According to r²SCAN+DMFT at 600 K with no U on the anions, paramagnetic, Nb1 O4 Ti1 (space group I$\bar{4}$m2) (double counting: following, bands: r2scan, kelvin: 600, wavelength: 633) has an energy of the lowest-lying plasmon mode within DMFT (polarisation-averaged or polarised along the best-conducting direction) of 1.90 eV.

According to r²SCAN+DMFT at 600 K with no U on the anions, paramagnetic, Hf3 N12 Sc8 Ta1 (space group C2) has an energy of the lowest-lying plasmon mode within DMFT (polarisation-averaged or polarised along the best-conducting direction) of 2.29 eV.

At the r²SCAN+DMFT at 600 K with no U on the anions, paramagnetic level, Nb2 O6 Ti1 (space group P321) shows an energy of the lowest-lying plasmon mode within DMFT (polarisation-averaged or polarised along the best-conducting direction) of 1.85 eV.

At the r²SCAN+DMFT at 600 K with no U on the anions, paramagnetic level, O8 Ta1 Ti3 (space group P$\bar{4}$m2) (double counting: following, bands: r2scan, kelvin: 600, wavelength: 633) shows an energy of the lowest-lying plasmon mode within DMFT (polarisation-averaged or polarised along the best-conducting direction) of 1.45 eV.

At the r²SCAN+DMFT at 600 K with no U on the anions, paramagnetic level, Ga2 Ni3 O8 Sb1 (space group R$\bar{3}$m) (double counting: following, bands: r2scan, kelvin: 600, wavelength: 5000) shows an energy of the lowest-lying plasmon mode within DMFT (polarisation-averaged or polarised along the best-conducting direction) of 1.19 eV.

At the r²SCAN+DMFT at 600 K with no U on the anions, paramagnetic level, N4 Nb1 Si2 (space group R3m) (double counting: following, bands: r2scan, kelvin: 600, wavelength: 633) shows an energy of the lowest-lying plasmon mode within DMFT (polarisation-averaged or polarised along the best-conducting direction) of 1.03 eV.

According to r²SCAN+DMFT at 600 K with no U on the anions, paramagnetic, Ga1 Ge4 Ni11 O24 Si2 (space group P$\bar{3}$m1) (double counting: following, bands: r2scan, kelvin: 600, wavelength: 5000) has an energy of the lowest-lying plasmon mode within DMFT (polarisation-averaged or polarised along the best-conducting direction) of 1.13 eV.